First-principles data

Calculations on the reaction N-H* + SiMe3(NHSiMe3) → N-SiMe3* + SiMe3(NH2) (first ligand exchange) on β-Si3N4(0001) with 6.0 NH2 and 6.0 NH per nm² (1.50 nm² cell) with HSE06-D3(BJ)//r2SCAN+rVV10 (remark: not checked against measurements) yield an adsorption energy before reaction (negative if bound) of -0.74 eV, an energy change on going from the separated reactants to the separated products of -0.31 eV, a pre-desorption reaction energy, from separated reactants to adsorbed products of -0.87 eV and a desorption energy E_des (gaseous product) of 0.57 eV. Calculations on the etch step I(g) → I (on the site's own Ge), with the surface's Ge-I parted (the first reaction of I• near the Ge-Si back bond of (*Si)GeI3) on H-terminated Si(111) with one H per top-layer Si atom (cell area 1.15 nm²) with RPBE//r2SCAN+rVV10 (remark: not checked against measurements; without the halogen atom's spin-orbit coupling) yield an adsorption energy before reaction (negative if bound) of -0.22 eV and a reaction energy relative to the separated reactants of -0.21 eV. With HSE06-D3(BJ)//r2SCAN+rVV10 with a CCSD(T) cluster correction, we obtain for the etch step (*O)3SiF + Cl2(g) → (*O)2SiClF + *OCl (Cl2 breaking the Si-O back bond) on SiO2 (amorphous, OH surface density 4.1/nm²) (site: Si, initial bonds: F 1.58 Å, O 1.60 Å, O 1.61 Å, O 1.63 Å, bond broken: 1.63 Å, cell area: 1.45 nm²) (remark: not checked against measurements; one patch of a glass that a learned potential made; one site of one small amorphous model; the reference surface relaxed to a lower form; the surface is metastable, as it has a lower form) a reactant adsorption energy (negative if bound) of -0.44 eV and a product energy relative to the separated reactants of 0.72 eV. With r2SCAN+rVV10, we obtain for the ligand transfer F* + Al(CH3)3 → CH3* + AlF(CH3)2, which hands CH3 to a top Li atom (originally bonded to 5 F) on LiF(100) surface (cell area 1.18 nm²) (remark: not checked against measurements) an adsorption energy before reaction (negative if bound) of -1.23 eV. Calculations on the ligand transfer O* + Hacnac → O-H* + acnac* (acnac = 4-iminopent-2-en-2-olate), which hands acnac to a top Zr atom (originally bonded to 6 O) on bare monoclinic ZrO2(-111) (1.33 nm² cell) with r2SCAN+rVV10 (remark: not checked against measurements) yield an adsorption energy before reaction (negative if bound) of -2.09 eV, a reaction energy relative to the separated reactants of -2.09 eV and a reaction energy (from the separated reactants to the product, in the surface's lowest form found) of -2.37 eV. With HSE06-D3(BJ)//r2SCAN+rVV10, we obtain for the etch step Cl2(g) → Cl (on 1 O) + Cl (on 1 Ti) (Cl2 breaking its Cl-Cl bond) on bare anatase TiO2 (101) slab (cell area 1.16 nm²) (remark: not checked against measurements) an adsorption energy before reaction (negative if bound) of -0.47 eV and a reaction energy relative to the separated reactants of -0.10 eV. With r2SCAN+rVV10, we obtain for the ligand transfer O* + SOCl2 → O-SOCl* + Cl*, which hands Cl to a top In atom (originally bonded to 5 O) on clean In2O3(111), bixbyite (D5_3) structure (cell area 1.78 nm²) (remark: not checked against measurements) an adsorption energy before reaction (negative if bound) of -1.09 eV. Calculations on the reaction Ru(dmbd)(CO)3 → Ru(dmbd)(CO)2* + CO* (dissociative adsorption; dmbd = 2,3-dimethylbutadiene) on clean Ru(0001) (surface supercell of 1.01 nm²) with RPBE//r2SCAN+rVV10 (remark: not checked against measurements) yield an adsorption energy before reaction (negative if bound) of -0.80 eV, a reaction energy from separated reactants to product of -0.77 eV and an energy of the product at the best site found, relative to the separated reactants of -1.49 eV.